First-principles data

| Compound | Symmetry | System | Theory | Remark | Result |
|---|---|---|---|---|---|
| PbYb | P4/mmm | (101)-oriented surface, terminated by PbYb over PbYb | DFT-r2SCAN | - | surface formation energy 0.63 J m-2 |
| (Ta0.238Nb0.762)2C | P-3m1 | random alloy | DFT-r2SCAN | - | enthalpy of formation -0.61 eV atom⁻¹ |
| ordered NiGe0.75Si0.25 | P21/m | dilute Au solute | DFT-r2SCAN | it replaces Ni; with a chemical potential of -0.53 eV for the replaced atom | E_sol relative to the pure solute element 0.88 eV |
| NaYRuH6 | F-43m | Y vacancy | r2SCAN with HSE06 band edges | further charges may be stable | acceptor ionization energy (0/-) 1.61 eV; charge-state transition level (0/-) under the CBM 2.33 eV; charge-state transition level (-/3-) referenced to the VBM 2.59 eV; charge-state transition level (-/3-) under the CBM 1.35 eV |
| Ta2O4.833Se0.167 | C2/c | random alloy | DFT-r2SCAN | - | mixing energy 61.8 meV atom⁻¹; Ω (regular solution model) 2.685 eV per shared site; density 8.68 g/cm^3; unit-cell volume increase over the Vegard value 0.5 % |
| MgNi2Sb | Fm-3m | (111) surface, ending in Mg over Ni | DFT-r2SCAN | - | WF 3.36 eV |
| GaCuIrNi | F-43m | (111)-oriented surface, terminated by a half-occupied layer of Ni over Ga | DFT-r2SCAN | - | WF 4.67 eV |
| GaSr2BaO4F | I4/mcm | neutral gallium-site vacancy, Ga-rich limit | DFT-r2SCAN | - | formation energy 8.46 eV |
| CoSr4O6 | R-3c | (11-20)-oriented surface, terminated by 2 Sr over 2 O | r2SCAN+U | - | energy of the lowest unoccupied surface state below the CBM 0.14 eV; isotropic surface stress f (tensile positive) 0.5 N/m |
| monoclinic zirconium oxide | - | calcium at the zirconium position adjacent to titanium at the zirconium position | DFT-HSE06 | shallow levels aren't counted | lowest stable net charge -3 e |
| MgNi2Bi4 | Cmcm | - | r2SCAN+rVV10 | - | calculated energy band gap of an isolated layer 0.00 eV |
| BaSi7P10 | P1 | Si vacancy, site 1a at 0.49 0.64 0.52, in the growth that favours it most | r2SCAN with HSE06 band edges | further charges may be stable | defect formation energy at mid-gap 1.48 eV |
| Na2Ba2B10O19H2 | C2 | (201)-oriented surface, terminated by a half-occupied layer of Na2O2 over B, from the bulk band edges | DFT-r2SCAN | - | CBM depth below vacuum 0.84 eV |
| Sr2.667Ca0.333SiO | Pnma | random alloy | DFT-HSE06 | - | calculated band gap with SOC 0.67 eV; calculated bowing constant of the band gap 0.20 eV |
| alpha-quartz SiO2 | P3221 | As on Si's site next to N on O's site | PBE0 | the host may rearrange around As_Si–N_O(-2) | binding energy of the complex ((As_Si–N_O)^2- formed from As_Si^- + N_O^-, energy released on pairing) -0.44 eV |
| fluorite calcium difluoride | - | lanthanum at the calcium position adjacent to a calcium-site vacancy | DFT-r2SCAN | the host may rearrange around La_Ca–v_Ca(+2); a lower state of La_Ca–v_Ca(+2) may be missing; the host may rearrange around La_Ca–v_Ca(+1) | charge-state transition level (2+/+) referenced to the VBM -0.30 eV |
| ordered Hf0.5Zr0.5O2 | Pc | strontium at the hafnium position adjacent to tungsten at the hafnium position, ordered alloy | DFT-HSE06 | the host may rearrange around Sr_Hf–W_Hf(+3) | total spin moment for q = +3 1 μB |
| BaB2Se6 | Cmce | antimony at the selenium position, on the 16g position, fractional coordinates 0.21, 0.19, 0.59 | r2SCAN with HSE06 band edges | - | no. of unpaired e⁻ (charge +1) 0.00; no. of unpaired e⁻ (charge 0) 1; no. of unpaired e⁻ (charge -1) 0.00 |
| Ti2PtBa4O10 | Cmce | thulium at the platinum position, in the growth regime where the defect forms most readily | r2SCAN with HSE06 band edges | further charges may be stable | formation energy E_f of the defect with charge -1 for a Fermi level at the top of the valence band 2.90 eV |
| LiNb3O8 | P21/c | - | DFT-r2SCAN | - | enthalpy of formation -2.86 eV atom⁻¹ |
| tetradymite (Bi2Te2S) | - | (0001)-oriented surface, terminated by Te over Bi, from the bulk band edges | r2SCAN+rVV10 | - | ionisation energy 5.23 eV |
| Cu4NiSi2S7 | P1 | (-111) surface, ending in S over Cu and S, from the bulk band edges | DFT-r2SCAN | - | ionisation energy 5.76 eV |
| Pb0.743Sr0.257Te | Fm-3m | random alloy | r2SCAN+rVV10 | - | mixing energy 12.2 meV atom⁻¹; Ω (regular solution model) 0.127 eV per shared site; density 7.21 g/cm^3; unit-cell volume increase over the Vegard value 0.4 % |
| RbLiHfS3 | Cmcm | interstitial S, in the growth that favours it most | r2SCAN with HSE06 band edges | - | formation energy E_f of the defect with charge +2 for a Fermi level at the top of the valence band 0.44 eV; formation energy E_f of the defect with charge +1 for a Fermi level at the top of the valence band 0.49 eV; formation energy E_f of the defect with charge -1 for a Fermi level at the top of the valence band 3.94 eV; formation energy E_f of the defect with charge -2 for a Fermi level at the top of the valence band 6.38 eV |
| Ni4Ti3Sb4 | I-42m | (101)-oriented surface, terminated by a half-occupied layer of Sb over Ni | DFT-r2SCAN | - | Sb surface-atom displacement along the outward normal, referenced to the slab center -0.12 Å |
| SnCu4P10 | R3m | (01-12)-oriented surface, terminated by a half-occupied layer of CuP2 over Cu2P2 and, on the other side, terminated by a half-occupied layer of CuP2 over Sn | DFT-r2SCAN | - | mean surface energy γ 1.01 J m-2; average tensile surface stress (τ_11 + τ_22)/2 0.2 N/m |
| CoRu3 | P-6m2 | (0001) surface, ending in Ru over Ru and Ru | DFT-r2SCAN | - | WF 5.06 eV |
| Cu3AsSe3S | Cm | (001)-oriented surface, terminated by CuAs over SeS | DFT-r2SCAN | - | WF 4.68 eV |
| cubic diamond (carbon) | - | substitutional aluminum atom adjacent to a substitutional beryllium atom | DFT-HSE06 | - | total spin moment for q = +1 2 μB; total spin moment for q = 0 1 μB; total spin moment for q = -1 0 μB |
| VNb3O8 | Cm | - | r2SCAN+U | - | mean atomic volume 13.3 Å^3/atom |
| silver indium tungsten oxide | P2/c | tungsten-on-indium antisite defect | DD-RSH-CAM | - | charge-state transition level (3+/2+) referenced to the VBM 2.06 eV; charge-state transition level (3+/2+) under the CBM 2.65 eV; charge-state transition level (2+/+) referenced to the VBM 2.79 eV; charge-state transition level (2+/+) under the CBM 1.92 eV; charge-state transition level (+/0) referenced to the VBM 3.41 eV; donor ionization energy (+/0) 1.30 eV |
| Cu2MnGeS4 | Pmn21 | (010) surface, ending in 2 S over 2 Cu, from the bulk band edges | DFT-HSE06 | - | ionisation energy 5.86 eV |